Relaxed structures from a DFT study of interstitial Na at the C core of the 30° Shockley partial in SiC (F-43m)

They can include metastable forms and reference structures, such as a clean host or a free molecule. Learned potentials proposed many of the starting structures, and made any amorphous part.

The defect in the dipole's cell (C288NaSi288, charge -1), relaxed in r2SCAN:
577
Lattice="16.4965 -15.1155 0.7512 15.6266 15.1155 -0.6638 0 0 12.3218" pbc="T T T"
C 9.615 7.241 -0.277
Si 20.345 5.354 -0.167
C 20.326 7.233 -0.172
Si 11.411 7.858 -0.191
Si 22.096 7.881 -0.227
C 11.426 9.751 -0.17
C 16.859 2.197 -0.056
Si 13.271 2.819 -0.091
Si 18.621 2.833 -0.081
C 13.227 4.709 -0.144
C 18.577 4.716 -0.125
Si 15.007 5.336 -0.123
C 14.992 7.224 -0.133
Si 16.773 7.854 -0.129
C 16.779 9.74 -0.104
Si 13.223 10.371 -0.108
Si 18.563 10.372 -0.122
C 18.595 12.258 -0.069
Si 11.594 0.299 0.048
C 13.267 12.261 -0.037
Si 15.068 12.896 -0.017
C 9.846 -0.331 0.136
Si 9.939 -2.216 0.233
Si 20.634 -2.188 0.177
C 22.52 -5.332 0.315
C 24.321 -2.761 0.332
Si 8.226 -4.724 0.373
Si 24.315 -4.682 0.385
C 8.195 -2.858 0.371
C 6.458 -5.367 0.456
Na 7.257 0.672 0.477
Si 4.76 -2.22 0.55
C 4.866 -0.326 0.642
Si 26.148 -2.175 0.651
Si 3.122 0.304 0.735
C 31.672 -0.324 0.847
Si 29.923 0.315 0.898
C 3.243 2.203 0.905
C 26.3 -0.287 0.954
Si 5.06 2.804 0.96
C 5.104 4.709 1.047
Si 26.523 2.893 1.135
C 26.547 4.763 1.167
Si 6.902 5.326 1.188
Si 8.71 7.874 1.239
C 8.801 2.155 1.348
C 24.751 2.347 1.256
C 10.53 4.704 1.326
Si 22.997 5.394 1.285
C 22.985 7.261 1.293
Si 10.57 2.804 1.391
Si 21.274 2.848 1.4
C 15.908 4.71 1.425
C 21.238 4.731 1.364
Si 12.318 5.333 1.379
Si 17.682 5.342 1.416
C 12.308 7.226 1.363
C 17.662 7.225 1.407
Si 14.097 7.851 1.404
Si 19.438 7.857 1.381
C 14.109 9.742 1.431
C 19.436 9.736 1.405
Si 15.897 10.37 1.447
C 23.088 -0.311 1.489
Si 19.603 0.321 1.549
C 14.187 2.193 1.47
C 19.519 2.205 1.464
Si 15.955 2.824 1.472
C 15.937 12.26 1.508
Si 17.731 12.895 1.495
C 12.529 -0.328 1.604
C 17.85 -0.319 1.581
Si 14.281 0.306 1.571
Si 24.726 0.529 1.591
C 14.398 -12.905 1.692
Si 16.183 -12.275 1.67
C 16.231 -10.384 1.729
Si 18.019 -9.757 1.739
Si 16.222 -4.721 1.736
C 16.178 -2.836 1.686
Si 12.604 -2.213 1.699
Si 17.945 -2.204 1.682
Si 12.692 -9.738 1.777
C 12.694 -7.859 1.795
C 18.033 -7.865 1.762
Si 14.467 -7.233 1.763
Si 19.821 -7.24 1.797
C 14.45 -5.35 1.751
C 19.813 -5.348 1.778
Si 10.886 -4.731 1.808
Si 21.598 -4.712 1.826
C 10.852 -2.854 1.769
C 21.558 -2.823 1.762
Si 23.334 -2.159 1.783
Si 9.058 0.216 1.818
C 23.416 -7.88 1.914
Si 9.135 -7.234 1.886
C 9.12 -5.365 1.893
C 25.22 -5.33 1.962
Si 5.585 -4.745 2.023
Si 7.366 -2.239 2.015
Si 27.027 -4.727 2.11
C 5.593 -2.875 2.076
C 27.064 -2.835 2.186
Si 28.882 -2.218 2.261
C 7.423 -0.459 2.31
C 2.203 -0.325 2.265
Si 0.45 0.311 2.316
C 29.024 -0.324 2.414
Si 5.772 0.243 2.364
Si 27.293 0.322 2.503
C 5.963 2.163 2.516
C 27.376 2.222 2.644
Si 25.662 5.387 2.727
Si 7.809 2.741 2.794
Si 23.891 2.949 2.823
C 7.808 4.669 2.762
C 23.878 4.8 2.813
Si 9.605 5.316 2.838
C 9.608 7.227 2.805
C 22.165 2.224 2.939
C 13.225 4.706 2.937
Si 20.346 5.351 2.913
C 14.99 7.222 2.947
C 20.327 7.229 2.909
Si 11.404 7.852 2.89
Si 22.099 7.868 2.854
C 11.42 9.749 2.911
Si 22.225 0.332 3.039
C 11.504 2.174 2.972
C 16.862 2.197 3.023
Si 13.276 2.817 2.992
Si 18.623 2.832 2.998
C 18.578 4.715 2.955
Si 15.006 5.335 2.958
Si 16.771 7.851 2.952
C 16.776 9.737 2.978
Si 13.217 10.37 2.973
Si 18.557 10.366 2.962
C 13.257 12.262 3.045
C 18.583 12.251 3.019
C 15.199 -0.322 3.123
C 20.489 -0.31 3.117
Si 16.95 0.311 3.106
Si 15.058 12.896 3.062
C 17.058 -12.907 3.197
Si 18.857 -12.282 3.207
C 13.517 -2.843 3.241
C 18.858 -2.834 3.247
Si 15.275 -2.207 3.213
Si 11.673 0.286 3.163
Si 13.527 -12.268 3.251
C 13.568 -10.379 3.301
C 18.906 -10.387 3.277
Si 15.347 -9.751 3.278
Si 20.704 -9.769 3.332
C 15.357 -7.864 3.299
Si 11.804 -7.237 3.345
Si 17.137 -7.236 3.299
C 11.789 -5.362 3.336
C 17.124 -5.349 3.285
Si 13.554 -4.725 3.29
Si 18.903 -4.721 3.301
Si 9.986 -2.264 3.344
Si 20.63 -2.194 3.262
C 9.967 -0.391 3.305
C 10.033 -7.865 3.402
C 20.722 -7.868 3.35
Si 22.516 -7.239 3.428
C 22.522 -5.329 3.395
C 24.33 -2.751 3.408
C 6.466 -5.381 3.541
Si 8.248 -4.772 3.475
Si 24.317 -4.679 3.464
C 8.245 -2.92 3.511
Si 4.741 -2.244 3.652
Si 26.177 -2.187 3.728
C 4.812 -0.355 3.815
Si 3.083 0.306 3.842
C 31.653 -0.323 3.924
C 26.414 -0.32 4.044
Si 29.904 0.315 3.983
Si 24.771 0.527 3.955
C 3.24 2.203 3.993
Si 5.061 2.812 4.052
C 5.098 4.711 4.131
Si 26.536 2.9 4.219
C 26.552 4.766 4.246
C 24.78 2.341 4.341
Si 6.902 5.316 4.262
Si 8.707 7.869 4.318
C 8.756 2.106 4.407
C 10.518 4.682 4.406
C 21.236 4.727 4.445
Si 22.995 5.388 4.373
C 12.302 7.217 4.442
C 22.987 7.249 4.377
C 19.516 2.205 4.544
Si 10.554 2.776 4.469
Si 21.27 2.847 4.483
C 15.909 4.71 4.505
Si 12.31 5.322 4.459
Si 17.682 5.339 4.496
C 17.66 7.221 4.488
Si 14.092 7.846 4.484
Si 19.436 7.849 4.461
C 14.103 9.736 4.51
C 19.431 9.726 4.486
Si 15.89 10.366 4.527
C 23.196 -0.274 4.595
Si 19.593 0.32 4.638
C 14.198 2.193 4.551
Si 15.961 2.825 4.552
C 15.923 12.255 4.587
Si 17.709 12.894 4.576
Si 16.177 -12.274 4.75
C 12.591 -0.337 4.693
C 17.845 -0.319 4.665
Si 14.318 0.306 4.657
C 14.39 -12.904 4.772
C 16.228 -10.382 4.809
Si 18.016 -9.755 4.819
C 18.032 -7.863 4.842
Si 14.467 -7.233 4.844
C 14.451 -5.35 4.832
Si 16.222 -4.721 4.817
C 16.179 -2.836 4.768
C 21.574 -2.81 4.842
Si 12.634 -2.223 4.784
Si 17.944 -2.204 4.764
Si 8.904 0.214 4.783
Si 12.694 -9.737 4.858
C 12.695 -7.86 4.876
Si 19.821 -7.238 4.877
C 19.816 -5.343 4.859
Si 10.904 -4.758 4.893
Si 21.604 -4.705 4.907
C 10.894 -2.887 4.857
Si 23.363 -2.141 4.871
C 23.414 -7.886 4.994
Si 9.146 -7.269 4.965
C 9.148 -5.421 4.971
C 25.217 -5.332 5.042
Si 5.581 -4.771 5.104
Si 7.356 -2.317 5.1
Si 27.022 -4.73 5.195
C 5.581 -2.908 5.156
C 27.056 -2.837 5.279
Si 28.872 -2.213 5.348
C 2.156 -0.326 5.344
Si 0.422 0.313 5.394
Si 5.704 0.272 5.394
C 28.994 -0.318 5.512
Si 27.243 0.335 5.6
C 5.949 2.167 5.6
C 7.334 -0.511 5.688
C 27.373 2.228 5.73
C 7.806 4.661 5.839
Si 25.661 5.376 5.812
Si 7.798 2.736 5.862
Si 23.896 2.904 5.894
C 23.883 4.773 5.89
Si 9.603 5.311 5.916
C 9.606 7.223 5.884
Si 22.097 7.857 5.934
C 11.508 2.176 6.042
C 22.161 2.224 6.016
C 13.226 4.705 6.016
C 18.577 4.713 6.036
Si 15.006 5.334 6.037
Si 20.345 5.346 5.994
C 14.988 7.221 6.027
C 20.325 7.223 5.989
Si 11.403 7.847 5.969
Si 16.769 7.849 6.032
C 11.42 9.743 5.991
Si 18.551 10.362 6.039
Si 22.259 0.343 6.103
C 16.864 2.196 6.106
Si 13.278 2.817 6.067
Si 18.624 2.831 6.08
C 16.77 9.734 6.057
Si 13.215 10.366 6.052
C 18.565 12.246 6.092
C 13.256 12.256 6.123
Si 15.051 12.894 6.142
C 15.207 -0.323 6.217
C 20.505 -0.304 6.182
Si 11.673 0.286 6.197
Si 16.954 0.311 6.194
C 17.048 -12.905 6.277
Si 13.523 -12.267 6.334
Si 18.848 -12.276 6.29
C 13.526 -2.846 6.331
C 18.86 -2.831 6.326
Si 15.281 -2.208 6.3
Si 20.633 -2.188 6.338
C 9.977 -0.377 6.257
C 13.566 -10.378 6.383
C 18.901 -10.383 6.358
Si 15.345 -9.75 6.359
Si 20.7 -9.77 6.414
C 15.356 -7.862 6.381
C 20.72 -7.869 6.432
Si 11.805 -7.243 6.432
Si 17.136 -7.235 6.379
C 11.795 -5.37 6.427
C 17.124 -5.347 6.366
Si 13.558 -4.728 6.377
Si 18.904 -4.718 6.381
Si 9.998 -2.265 6.39
C 10.035 -7.877 6.492
Si 22.514 -7.242 6.506
C 22.518 -5.333 6.476
Si 8.266 -4.829 6.529
Si 24.314 -4.683 6.545
C 8.283 -3.011 6.526
C 24.32 -2.762 6.493
C 6.469 -5.399 6.616
Si 4.711 -2.234 6.715
Si 26.147 -2.176 6.812
C 4.726 -0.342 6.842
Si 3.034 0.311 6.912
C 31.643 -0.325 7.001
C 26.3 -0.288 7.114
Si 29.905 0.316 7.055
C 3.225 2.207 7.074
Si 5.054 2.802 7.135
C 5.095 4.706 7.214
Si 26.522 2.892 7.299
C 26.547 4.761 7.334
Si 6.901 5.313 7.339
C 7.371 -0.521 7.42
C 24.751 2.346 7.418
Si 22.997 5.386 7.448
Si 8.707 7.869 7.396
C 8.788 2.135 7.467
Si 10.569 2.799 7.54
C 10.527 4.696 7.484
C 21.238 4.726 7.526
Si 12.315 5.328 7.538
C 12.304 7.221 7.523
C 22.988 7.248 7.456
Si 19.436 7.85 7.539
C 14.192 2.193 7.63
C 19.52 2.204 7.626
Si 15.958 2.824 7.632
Si 21.274 2.845 7.562
C 15.908 4.709 7.585
Si 17.681 5.339 7.576
C 17.66 7.222 7.567
Si 14.092 7.847 7.564
C 14.102 9.737 7.591
C 19.432 9.728 7.56
Si 15.888 10.365 7.607
C 17.854 -0.319 7.749
C 23.088 -0.31 7.652
Si 9.01 0.249 7.709
Si 14.297 0.306 7.738
Si 19.605 0.32 7.714
C 15.917 12.254 7.667
Si 17.7 12.891 7.653
Si 16.173 -12.27 7.83
Si 17.947 -2.204 7.847
C 12.556 -0.331 7.766
Si 24.727 0.529 7.753
C 14.389 -12.903 7.852
C 16.226 -10.38 7.89
Si 18.012 -9.753 7.9
Si 12.691 -9.74 7.942
C 18.03 -7.862 7.923
Si 14.467 -7.234 7.928
C 14.452 -5.351 7.918
C 19.811 -5.345 7.939
Si 16.224 -4.721 7.901
C 10.88 -2.87 7.932
C 16.182 -2.836 7.854
C 21.557 -2.822 7.923
Si 12.624 -2.217 7.864
Si 23.334 -2.159 7.944
C 12.694 -7.861 7.963
Si 19.817 -7.237 7.957
Si 10.898 -4.748 7.973
Si 21.597 -4.711 7.986
Si 7.377 -2.318 8.014
C 23.413 -7.887 8.072
Si 9.145 -7.264 8.053
C 9.144 -5.413 8.059
C 25.218 -5.333 8.122
Si 5.584 -4.765 8.172
C 5.592 -2.898 8.202
Si 27.024 -4.73 8.271
C 27.061 -2.837 8.348
Si 5.81 0.235 8.31
Si 28.878 -2.219 8.424
C 2.122 -0.329 8.415
Si 0.401 0.315 8.474
C 29.02 -0.325 8.579
Si 27.291 0.321 8.667
C 5.985 2.139 8.663
C 27.374 2.221 8.808
Si 7.816 2.74 8.924
C 7.811 4.667 8.914
Si 25.662 5.388 8.898
Si 23.891 2.95 8.987
C 23.878 4.801 8.978
Si 9.609 5.318 8.994
C 9.609 7.228 8.964
Si 11.405 7.852 9.05
Si 22.098 7.869 9.013
C 11.501 2.184 9.12
C 22.166 2.225 9.102
Si 13.275 2.818 9.147
C 13.227 4.707 9.096
C 18.577 4.715 9.116
Si 15.007 5.334 9.118
Si 20.346 5.351 9.074
C 14.989 7.221 9.107
C 20.327 7.229 9.068
Si 16.77 7.85 9.112
C 11.42 9.749 9.072
C 16.773 9.734 9.136
Si 13.216 10.369 9.135
Si 18.553 10.362 9.116
Si 22.226 0.333 9.203
C 16.86 2.196 9.185
Si 18.622 2.831 9.16
C 18.573 12.244 9.161
C 13.256 12.261 9.208
Si 15.055 12.895 9.227
C 9.881 -0.354 9.308
C 15.192 -0.321 9.295
C 20.491 -0.31 9.281
Si 11.623 0.295 9.271
Si 16.946 0.311 9.273
C 17.041 -12.903 9.358
Si 13.524 -12.268 9.414
Si 18.841 -12.272 9.366
C 18.898 -10.38 9.438
Si 15.346 -9.751 9.442
C 17.124 -5.348 9.449
C 13.514 -2.84 9.413
C 18.859 -2.833 9.41
Si 15.273 -2.207 9.381
Si 20.631 -2.194 9.425
C 13.567 -10.379 9.466
Si 20.697 -9.761 9.489
C 15.357 -7.863 9.463
C 20.719 -7.862 9.509
Si 11.803 -7.233 9.515
Si 17.137 -7.236 9.462
C 11.788 -5.357 9.51
Si 13.553 -4.722 9.459
Si 18.904 -4.72 9.464
Si 9.964 -2.238 9.455
C 10.033 -7.863 9.58
Si 22.514 -7.236 9.582
C 22.521 -5.327 9.554
Si 8.244 -4.764 9.596
Si 24.317 -4.678 9.624
C 8.234 -2.907 9.566
C 24.33 -2.751 9.569
C 6.465 -5.381 9.692
Si 4.728 -2.253 9.767
C 4.743 -0.367 9.786
Si 26.177 -2.188 9.891
Si 3.043 0.307 9.939
C 31.645 -0.324 10.096
Si 24.772 0.527 10.118
C 3.234 2.203 10.138
C 26.415 -0.32 10.209
Si 29.9 0.315 10.152
Si 5.061 2.815 10.187
C 5.098 4.718 10.278
Si 26.536 2.901 10.384
C 26.552 4.768 10.413
Si 6.899 5.335 10.402
C 8.787 2.163 10.541
C 24.78 2.341 10.504
Si 22.995 5.398 10.536
C 22.984 7.263 10.54
Si 8.71 7.876 10.475
Si 10.573 2.805 10.622
Si 21.27 2.85 10.645
C 10.53 4.704 10.565
C 21.237 4.732 10.607
Si 12.32 5.333 10.619
C 12.308 7.225 10.603
C 17.661 7.223 10.648
Si 14.097 7.851 10.644
Si 19.437 7.855 10.62
C 19.432 9.732 10.64
C 14.186 2.194 10.711
C 19.516 2.206 10.706
Si 15.955 2.823 10.713
C 15.908 4.709 10.666
Si 17.681 5.34 10.656
C 14.108 9.74 10.671
Si 15.897 10.369 10.687
C 15.936 12.258 10.747
Si 17.729 12.894 10.733
C 7.279 -0.46 10.85
C 12.515 -0.325 10.843
C 17.842 -0.319 10.829
C 23.197 -0.274 10.758
Si 8.918 0.256 10.784
Si 14.274 0.307 10.814
Si 19.592 0.321 10.801
C 14.388 -12.905 10.935
Si 16.174 -12.273 10.914
C 16.177 -2.836 10.933
Si 12.601 -2.209 10.941
Si 17.942 -2.204 10.927
C 16.227 -10.382 10.972
Si 18.015 -9.754 10.982
Si 12.695 -9.735 11.023
C 12.696 -7.857 11.042
C 18.033 -7.862 11.005
Si 14.468 -7.231 11.008
Si 19.821 -7.236 11.038
C 14.451 -5.349 10.997
C 19.817 -5.342 11.02
Si 16.222 -4.72 10.981
C 10.848 -2.845 11.009
C 21.575 -2.809 11.003
Si 23.363 -2.141 11.033
C 23.414 -7.876 11.148
Si 9.134 -7.232 11.132
C 9.12 -5.362 11.137
Si 10.884 -4.724 11.052
Si 21.605 -4.705 11.067
Si 7.336 -2.24 11.114
C 25.219 -5.329 11.203
Si 5.579 -4.75 11.254
C 5.577 -2.887 11.283
Si 5.657 0.225 11.269
Si 27.025 -4.728 11.356
C 27.059 -2.835 11.442
Si 28.875 -2.212 11.512
C 2.193 -0.325 11.497
Si 0.445 0.311 11.557
C 28.999 -0.318 11.681
C 5.955 2.192 11.714
Si 27.246 0.334 11.765
C 27.375 2.227 11.893
Si 7.839 2.865 11.956
C 7.818 4.726 11.99
Si 25.658 5.39 11.972
Si 23.896 2.909 12.055
C 23.882 4.78 12.051
Si 9.626 5.34 12.077
C 11.496 2.189 12.205
C 22.162 2.226 12.177
C 20.506 -0.304 12.342
Si 22.259 0.344 12.264
C 17.056 -12.907 12.436
Si 18.856 -12.282 12.446
C 15.183 -0.321 12.369
Si 16.94 0.311 12.351
Si 13.525 -12.268 12.497
C 13.568 -10.379 12.545
C 18.906 -10.387 12.517
Si 15.347 -9.751 12.522
C 15.358 -7.863 12.542
Si 17.138 -7.236 12.542
C 17.126 -5.348 12.528
Si 13.549 -4.721 12.535
Si 18.905 -4.719 12.543
C 13.506 -2.838 12.486
C 18.861 -2.831 12.487
Si 15.267 -2.207 12.457
Si 20.704 -9.77 12.57
C 20.722 -7.869 12.591
Si 11.8 -7.23 12.591
C 11.782 -5.352 12.582
C 10.027 -7.854 12.652
Si 22.515 -7.24 12.666
